DFT results

## Fe-langasite Fe₃Sr₃SbSi₂O₁₄
r²SCAN+U+rVV10 results
mass density: 4.51 g/cm³
E_hull (compound itself excluded from the hull): 5 meV/atom

## InAl3As4 [P-43m]
r²SCAN results
mass density: 4.26 g/cm³
E_hull (compound itself excluded from the hull): 11 meV/atom
E_coh per atom: 3.64 eV/atom

## orthorhombic ScPrO₃ [Pnma]
r²SCAN+rVV10 results
mass density: 5.96 g/cm³
E_hull (compound itself excluded from the hull): -70 meV/atom
observed: density 5.965 g/cm³ (perovskite, from unit-cell volume)

## titanite-type AlCaSiO₄F
r²SCAN results
mass density: 3.44 g/cm³
E_hull (compound itself excluded from the hull): -1 meV/atom
E_coh per atom: 6.26 eV/atom